Simulation summary

When MgGa2Se2S2 (space group C2) (in the MgAl2Se2S2 lattice) is calculated with LDA, the electron effective mass is 0.16 m₀.
We ran PBEsol+D4 on Cs2AuH5 (space group I4mm) (-1% biaxial strain in the (001) plane) and found that its electron effective mass is 0.69 m₀.
When AlB4N5 (space group I-4m2) is calculated with GFN1-xTB (tight binding) (remark: doubtful), the electron effective mass is 2.21 m₀.
We ran HSE on ZnSe (space group P42/mnm) and found that its electron effective mass is 0.14 m₀. When ZnSe (zincblende, F-43m) is measured, the electron mass is 0.14 m_e (300 K).
We ran TASK on Fr4AgBr3 (space group Cmmm) (remark: doubtful) and found that its electron effective mass is 0.67 m₀.
When Cu4CdHgI8 (space group Amm2) is calculated with GGA-PBEsol, the electron effective mass is 0.20 m₀.
When ZnO (space group P3m1) is calculated with r2SCAN+D3(BJ), the electron effective mass is 0.18 m₀. As measured, ZnO (hexagonal (C6v), P63mc) has an electron mass of 0.28 m_e (single crystal).
We ran HSE06+D3 on CuNCO (space group Cmcm) (at a pressure of 8 GPa) and found that its electron effective mass is 0.54 m₀.
We ran HSE on CdSiP2 (space group I-42d) (+1.5% biaxial strain in the (001) plane, other dimensions held) and found that its electron effective mass is 0.34 m₀.
We ran GGA-PBEsol on Ga2SiO5 (space group Pnma) and found that its electron effective mass is 0.34 m₀.
When C10H10Fe (space group P21/c) is calculated with mBEEF, the electron effective mass is 3.34 m₀.
When LuZn2SbO6 (space group R3) is calculated with WC, the electron effective mass is 0.27 m₀.
When C6H12N3OP (space group R3m) (at a pressure of 2 GPa) is calculated with PBEsol+D3(BJ), the electron effective mass is 0.97 m₀.
We ran r²SCAN on Sr2NaO2I (space group R-3m) and found that its electron effective mass is 0.56 m₀.
We ran GGA-PBEsol on NaMgBiI6 (space group P312) (remark: doubtful) and found that its electron effective mass is 0.80 m₀.
We ran TASK on ZnTe (space group P6422) (under biaxial strain of -3% in the (10-10) plane) and found that its electron effective mass is 0.11 m₀. Experimentally, unstrained ZnTe (F-43m) has an electron mass of 0.12 m_e (average weighted mass).
We ran TASK on C18H8Se4 (space group P21/c) (in the C18H8S4 lattice) and found that its electron effective mass is 2.62 m₀.
When K2MgZrSe3S (space group P1) is calculated with GGA-PBEsol, the electron effective mass is 0.48 m₀.
When CaGeSe2 (space group Fd-3m) is calculated with r²SCAN, the electron effective mass is 0.29 m₀.
When PbZrO3 (space group Amm2) (ε_[001] = -1.5%, uniaxial) is calculated with GGA-PBEsol, the electron effective mass is 0.33 m₀.
We ran GGA-PBEsol on CdGa2AsPO7 (space group R3) and found that its electron effective mass is 0.73 m₀.
We ran vdW-DF3-opt1 on N (space group Cmcm) (at a pressure of 1.5 GPa) and found that its electron effective mass is 1.89 m₀.
We ran HLE17 on Ti3Pt3Ge2Si (space group Imm2) (remark: doubtful) and found that its electron effective mass is 0.53 m₀.
When RhBiSe (space group P213) (at a pressure of 3 GPa) is calculated with optB88-vdW (remark: doubtful: the gap is so narrow that the bands may be inverted), the electron effective mass is 0.34 m₀.
We ran HSE on H4SnNCl3 (space group R3) (in the H4SnNBr3 lattice) and found that its electron effective mass is 1.43 m₀.
When C10H34N4Na2O22P4 (space group P-1) is calculated with r2SCAN+D3(BJ) (remark: doubtful), the electron effective mass is 5.15 m₀.
We ran HSE12 on AuAlSe2 (space group I-42d) and found that its electron effective mass is 0.12 m₀.
When C18H15NO2 (space group P21) is calculated with optB88-vdW, the electron effective mass is 2.66 m₀.
We ran HSE on PbHfSiO5 (space group C2/c) (remark: doubtful) and found that its electron effective mass is 1.33 m₀.
We ran LDA on wurtzite GaP and found that its electron effective mass is 0.17 m₀. In experiments on GaP (F-43m), the electron mass is 0.25 m_e (n-type, cyclotron mass, B along [100], pulsed-field cyclotron resonance).
We ran GGA-PBEsol on ZnAc2O4 (space group I4/mmm) (ε_biax = +1% in the (001) plane, all other strains zero) and found that its electron effective mass is 0.49 m₀.
We ran TASK on C2H3N5O2 (space group P212121) (remark: doubtful) and found that its electron effective mass is 7.73 m₀.